Computed values

Q: What does r²SCAN give for an In atom (with a share of the trapped electrons; neighbours O at 2.11, 2.14, 2.29, 2.37 and 2.38 Å; nearest metal In at 2.89 Å; 1.94 Å from the defect) at an O vacancy (charge 0; the missing O was bonded to 3 In; nearest metals In at 1.6 Å, In at 1.9 Å, In at 2.3 Å, In at 3.3 Å and In at 3.5 Å) in non-crystalline In-Ga oxide of metal composition In:Ga = 2:1 (remark: not checked against measurements; a learned potential made the glass; with the core hole its sign may differ)?
A: The In 1s binding energy shift without final-state effects, relative to the In average in the defect-free film is 0.12 eV and the In 1s binding energy shift without final-state effects, relative to the same atom in the absence of the defect is 0.47 eV.

Task: estimate the r²SCAN result for an In atom (bonded to 6 O; 2.91 Å from the defect) at interstitial H (charge +1; as a hydroxyl; nearest metals Ga at 2.4 Å, Ga at 2.4 Å, In at 2.8 Å, In at 2.9 Å and Ga at 3.0 Å) in non-crystalline In-Ga oxide of metal composition In:Ga = 1:1 (remark: not checked against measurements; a learned potential made the glass; includes a lasting rearrangement of the glass; without the cell's charged background, about 0.2 eV higher per unit of positive charge; with the core hole its sign may differ).
Answer: In 1s binding energy shift without final-state effects, relative to the In average in the defect-free film -0.20 eV and In 1s binding energy shift without final-state effects, relative to the same atom in the absence of the defect 0.07 eV

Task: estimate the r²SCAN result for an In atom (with a share of the trapped electrons; neighbours O at 2.09, 2.16, 2.25 and 2.28 Å; nearest metal In at 2.84 Å; 1.96 Å from the defect) at an O vacancy (charge 0; the missing O was bonded to 4 In; nearest metals In at 1.4 Å, In at 2.0 Å, In at 2.4 Å, In at 2.8 Å and Zn at 3.7 Å) in non-crystalline In-Zn oxide of metal composition In:Zn = 2:1 (remark: not checked against measurements; a learned potential made the glass; with the core hole its sign may differ).
Answer: In 1s binding energy shift without final-state effects, relative to the In average in the defect-free film 0.34 eV and In 1s binding energy shift without final-state effects, relative to the same atom in the absence of the defect 0.34 eV

Task: estimate the r²SCAN result for an In atom (bonded to 6 O; 3.99 Å from the defect) at an O vacancy holding one H (charge -1; as H on metal; the missing O was bonded to 2 In and 1 Ga; nearest metals In at 2.0 Å, In at 2.1 Å, Ga at 2.1 Å, Zn at 2.7 Å and Zn at 3.2 Å) in amorphous In-Ga-Zn oxide (In:Ga:Zn = 2:1:1) (remark: not checked against measurements; a learned potential made the glass; it may ionize in a larger cell; metals trap two of the electrons, and in HSE06 such forms are almost never as stable as charge +1; without the cell's charged background, about 0.2 eV higher per unit of positive charge; with the core hole its sign may differ).
Answer: In 1s binding energy shift without final-state effects, relative to the In average in the defect-free film -0.93 eV and In 1s binding energy shift without final-state effects, relative to the same atom in the absence of the defect -0.06 eV

Q: What does r²SCAN give for an In atom (bonded to 6 O; 3.00 Å from the defect) at an O vacancy holding one H (charge -1; as H on metal; the missing O was bonded to 1 In, 1 Ga and 1 Zn; nearest metals Zn at 1.5 Å, In at 2.1 Å, Ga at 2.5 Å, Zn at 3.3 Å and Zn at 3.4 Å) in a-InGaZnO (In:Ga:Zn = 5:1:3) (remark: not checked against measurements; a learned potential made the glass; it may ionize in a larger cell; metals trap two of the electrons, and in HSE06 such forms are almost never as stable as charge +1; without the cell's charged background, about 0.2 eV higher per unit of positive charge; with the core hole its sign may differ)?
A: The In 1s binding energy shift without final-state effects, relative to the In average in the defect-free film is -0.23 eV and the In 1s binding energy shift without final-state effects, relative to the same atom in the absence of the defect is 0.02 eV.

Task: estimate the r²SCAN result for an In atom (bonded to 5 O; 2.96 Å from the defect) at interstitial H (charge +1; as a hydroxyl; nearest metals Zn at 2.4 Å, Zn at 2.4 Å, Zn at 2.5 Å, Zn at 2.5 Å and In at 3.0 Å) in non-crystalline In-Zn oxide of metal composition In:Zn = 1:3 (remark: not checked against measurements; a learned potential made the glass; includes a lasting rearrangement of the glass; without the cell's charged background, about 0.2 eV higher per unit of positive charge; with the core hole its sign may differ).
Answer: In 1s binding energy shift without final-state effects, relative to the In average in the defect-free film -0.03 eV and In 1s binding energy shift without final-state effects, relative to the same atom in the absence of the defect 0.18 eV

Task: estimate the r²SCAN result for an In atom (bonded to 5 O; 3.08 Å from the defect) at an O vacancy (charge +2; the missing O was bonded to 1 In, 1 Ga and 1 Zn; nearest metals Ga at 1.9 Å, Zn at 2.1 Å, In at 3.0 Å, In at 3.1 Å and In at 3.4 Å) in amorphous In-Ga-Zn oxide (In:Ga:Zn = 1:2:1) (remark: not checked against measurements; a learned potential made the glass; the structure isn't a minimum in HSE06; includes a lasting rearrangement of the glass; without the cell's charged background, about 0.2 eV higher per unit of positive charge; with the core hole its sign may differ).
Answer: In 1s binding energy shift without final-state effects, relative to the In average in the defect-free film 0.46 eV and In 1s binding energy shift without final-state effects, relative to the same atom in the absence of the defect 0.60 eV

Task: estimate the r²SCAN result for an In atom (neighbours O at 2.12, 2.14, 2.15, 2.18, 2.30 and 2.33 Å; nearest metal Zn at 2.93 Å; 3.96 Å from the defect) at an O vacancy (charge +2; the missing O was bonded to 4 In; nearest metals In at 2.1 Å, In at 2.2 Å, In at 2.5 Å, In at 2.7 Å and In at 3.0 Å) in a-InGaZnO (In:Ga:Zn = 10:1:1) (remark: not checked against measurements; a learned potential made the glass; includes a lasting rearrangement of the glass; without the cell's charged background, about 0.2 eV higher per unit of positive charge; with the core hole its sign may differ).
Answer: In 1s binding energy shift without final-state effects, relative to the In average in the defect-free film -0.23 eV and In 1s binding energy shift without final-state effects, relative to the same atom in the absence of the defect -0.33 eV

Task: estimate the r²SCAN result for an In atom (bonded to 6 O; 3.50 Å from the defect) at an O vacancy holding one H (charge +1; as H on metal; the missing O was bonded to 3 In and 1 Ga; nearest metals Ga at 1.9 Å, In at 2.2 Å, In at 2.3 Å, In at 2.7 Å and Zn at 3.0 Å) in a-InGaZnO (In:Ga:Zn = 3:1:2) (remark: not checked against measurements; a learned potential made the glass; without the cell's charged background, about 0.2 eV higher per unit of positive charge; with the core hole its sign may differ).
Answer: In 1s binding energy shift without final-state effects, relative to the In average in the defect-free film 0.12 eV and In 1s binding energy shift without final-state effects, relative to the same atom in the absence of the defect 0.05 eV

Task: estimate the r²SCAN result for an In atom (bonded to 5 O; 3.32 Å from the defect) at interstitial H (charge -1; as H on metal; nearest metals Zn at 1.7 Å, Zn at 1.8 Å, Ga at 3.1 Å, Zn at 3.1 Å and Ga at 3.2 Å) in amorphous In-Ga-Zn oxide (In:Ga:Zn = 3:2:1) (remark: not checked against measurements; a learned potential made the glass; usually not the lowest form at this charge; without the cell's charged background, about 0.2 eV higher per unit of positive charge; with the core hole its sign may differ).
Answer: In 1s binding energy shift without final-state effects, relative to the In average in the defect-free film 0.25 eV and In 1s binding energy shift without final-state effects, relative to the same atom in the absence of the defect -0.03 eV

Q: What does r²SCAN give for an In atom (with a share of the trapped electrons; neighbours O at 2.14, 2.16, 2.18 and 2.32 Å; nearest metal Ga at 2.58 Å; 4.2 Å from the defect) at interstitial H (charge -1; as a hydroxyl; nearest metals Zn at 2.5 Å, Ga at 2.5 Å, Zn at 2.6 Å, Ga at 2.7 Å and Zn at 2.8 Å) in a-InGaZnO (In:Ga:Zn = 1:1:2) (remark: not checked against measurements; a learned potential made the glass; metals trap two of the electrons, and in HSE06 such forms are almost never as stable as charge +1; includes a lasting rearrangement of the glass; without the cell's charged background, about 0.2 eV higher per unit of positive charge; with the core hole its sign may differ)?
A: The In 1s binding energy shift without final-state effects, relative to the In average in the defect-free film is 0.10 eV and the In 1s binding energy shift without final-state effects, relative to the same atom in the absence of the defect is 0.05 eV.

Task: estimate the r²SCAN result for an In atom (bonded to 5 O; 3.32 Å from the defect) at an O vacancy holding one H (charge -1; as H on metal; the missing O was bonded to 1 In and 3 Zn; nearest metals Zn at 2.2 Å, Zn at 2.2 Å, Zn at 2.2 Å, In at 2.3 Å and Zn at 2.7 Å) in non-crystalline In-Zn oxide of metal composition In:Zn = 1:1 (remark: not checked against measurements; a learned potential made the glass; it may ionize in a larger cell; metals trap two of the electrons, and in HSE06 such forms are almost never as stable as charge +1; without the cell's charged background, about 0.2 eV higher per unit of positive charge; with the core hole its sign may differ).
Answer: In 1s binding energy shift without final-state effects, relative to the In average in the defect-free film 0.23 eV and In 1s binding energy shift without final-state effects, relative to the same atom in the absence of the defect 0.09 eV